ZrIn6 [#225] by AM05 -> bulk modulus 59 GPa
Cs2Hg3Pb2S8 [#2] by DFT (PBEsol) -> bulk modulus 17 GPa
MgSc2Zr [P4/mmm] by MACE-MPA-0 (machine-learned potential) -> bulk modulus 51 GPa
YMnCo4 [#216] by SevenNet-0 (machine-learned potential) -> bulk modulus 111 GPa
TiSi3C4 [#156] by DFT (PBEsol) -> bulk modulus 204 GPa
KBaTa2O6 [#225] by PET-OMat-S (machine-learned potential) -> bulk modulus 183 GPa
LaIrGa3 [#107] by HSE06 hybrid DFT -> bulk modulus 92 GPa
Ca3SeTe2 [#71] by PET-MAD-S 1.6 (machine-learned potential) -> bulk modulus 43 GPa